overall reaction 5 TiF4(g) + 13 SiH3N(CH3)2(g) → Ti5Si3(s) + 13 CH3NCH2(g) + 10 SiF2(g) + 26 H2(g) by ωB97M-V with measured sublimation enthalpies and rev-vdW-DF2's formation energy of the solid (remark: this method missed its lab check) -> reaction enthalpy at 298 K 24.17 eV
reaction Rh(C2H4)2Cp(g) + 49/6 O3(g) → Rh(s) + 9 CO2(g) + 13/2 H2O(g) by ωB97M-V with measured sublimation enthalpies (remark: this method missed its lab check) -> reaction enthalpy at 298 K -69.98 eV
reaction Co(iPr-amd)2(g) + 2 BH3(g) → Co(s) + 2 BH2N(C(CH3)(NCH(CH3)2))(CH(CH3)2)(g) + H2(g), iPr-amd: N,N'-diisopropylacetamidinate by ωB97M(2) with measured sublimation enthalpies (remark: the same calculation in ωB97M-V missed its lab check) -> reaction enthalpy at 298 K -3.68 eV
reaction Ni(tmeda)Cl2(g) + 1/2 CH3OH(g) → Ni(s) + tmeda(g) + 1/2 CO(g) + 2 HCl(g), tmeda: tetramethylethylenediamine by ωB97M-V with measured sublimation enthalpies (remark: this method missed its lab check) -> reaction enthalpy at 298 K 1.67 eV
Ti(CH3)Cl3(g) + 2 SiH4(g) = TiSi2(s) + 2 H2(g) + CH4(g) + 3 HCl(g) by CCSD(T) with measured sublimation enthalpies and rev-vdW-DF2's formation energy of the solid -> reaction enthalpy at 298 K 0.32 eV
reaction 2 NiCp2(g) + 3 Al(C2H5)3(g) → Ni2Al3(s) + 4 CpH(g) + 9 C2H4(g) + 5/2 H2(g) by CCSD(T) with measured sublimation enthalpies and rev-vdW-DF2's formation energy of the solid -> reaction enthalpy at 298 K 3.47 eV
reaction 2 MoOCl4(g) + 2 SiH3CH3(g) → MoSi2(s) + MoO2Cl2(g) + 3 Cl2(g) + 3 H2(g) + 2 CH3(g) by CCSD(T) with measured sublimation enthalpies and rev-vdW-DF2's formation energy of the solid -> reaction enthalpy at 298 K 6.98 eV
overall reaction 5 Mo(CO)6(g) + 3 SiH3CH3(g) → Mo5Si3(s) + 30 CO(g) + 3 H2(g) + 3 CH4(g) by ωB97M-V with measured sublimation enthalpies and rev-vdW-DF2's formation energy of the solid (remark: this method missed its lab check) -> reaction enthalpy at 298 K 6.73 eV
the reaction Ir(C2H4)2(acac)(g) + 1.528 B2H6(g) → Ir(s) + 1/2 Hacac(g) + 11/6 CH3CHCH2(g) + CO(g) + 55/18 BH3(g), Hacac: acetylacetone (enol), acac: acetylacetonate by CCSD(T) with measured sublimation enthalpies -> reaction enthalpy at 298 K 2.42 eV
reaction Co(Me-amd)2(g) + 2 SiH4(g) → CoSi2(s) + 2 CH3CHNCH3(g) + 2 HCN(g) + 5 H2(g), Me-amd: N,N'-dimethylacetamidinate by ωB97M-V with measured sublimation enthalpies and rev-vdW-DF2's formation energy of the solid (remark: this method missed its lab check) -> reaction enthalpy at 298 K 0.33 eV
net process consuming one WCl5(g) and 5/6 B2H6(g) and releasing 5/3 BCl3(g) and 5/2 H2(g) per atom of solid W deposited by CCSD(T) with measured sublimation enthalpies -> reaction enthalpy at 298 K -2.51 eV
reaction MoCp2Cl2(g) + 2 chd(g) → Mo(s) + 2 C6H6(g) + 2 CpH(g) + 2 HCl(g), chd: 1,3-cyclohexadiene by ωB97M(2) with measured sublimation enthalpies (remark: the same calculation in ωB97M-V missed its lab check) -> reaction enthalpy at 298 K 0.70 eV